Calculated properties

Calculations on germanium at the Σ3 (111)[1-10] symmetric tilt grain boundary in fcc rhodium (solute concentration at the boundary of 1 atom/0.75 nm²) with RPBE (remark: the same calculation in r2SCAN missed its lab check) yield a segregation energy from a substitutional site in bulk Rh (negative if bound) (most stable site) of -0.05 eV.